BaGa4O7 (Pmn21, No. 31), electron transport by r2SCAN + spin-orbit coupling => Seebeck coefficient at 600 K (doping 1e+18 per cm³) -452 μV/K, Seebeck coefficient at 600 K (doping 1e+19 per cm³) -258 μV/K, Seebeck coefficient at 600 K (doping 1e+20 per cm³) -98 μV/K